{"formula": "α-cristobalite SiO2(101) with 4.9 single silanols per nm²", "case": "reaction O-SiMe2(NMe2)* + H → O-SiMe(NMe2)* + CH4 (ligand's removal by a hydrogen atom; following O-H* + SiMe2(NMe2)2 → O-SiMe2(NMe2)* + HNMe2; the grafted Si is bonded to one O of the surface), 1.63 nm² cell", "xc": "ωB97M-V//r2SCAN+rVV10 with a CCSD(T) cluster correction", "remark": "not checked against measurements", "activation barrier (from the adsorbed state) [eV]": 1.38, "transition-state energy (relative to the separated reactants) [eV]": 1.40, "reverse barrier (from the adsorbed products) [eV]": 2.14, "overall barrier (largest rise from any state to a later one, desorption included) [eV]": 1.40}